Simulation summary

Task: estimate the PET-OMat-S (machine-learned potential) result for TaZrMg2N4 (P2/m).
Answer: volume 11 Å³ per atom

Q: What does HSE06 hybrid DFT give for GaScY2N4 (C2/m)?
A: The computed band gap is 1.6 eV.

Q: What does PBEsol+D3(BJ) give for AlGa7Se5S3 (P3m1)?
A: The computed band gap is 1.3 eV.

Task: estimate the evGW@r²SCAN result for CaK2Br4 (I4/mmm).
Answer: computed band gap 7.4 eV